First-principles data

AuSnAl6 (space group P4/mmm), superlattice with a 1 + 1 repeat by DFT (r2SCAN) -> density 5.714 g/cm^3, mean NN distance 2.832 Å, a-axis length 4.125 Å, unit-cell edge length c 8.156 Å, mean nearest-neighbour (NN) distance of tin for a coordination number of 12 2.972 Å, mean nearest-neighbour (NN) distance of gold for a coordination number of 12 2.842 Å
Ti2Te2P, two-dimensional crystal by rev-vdW-DF2 -> calculated band gap 0.00 eV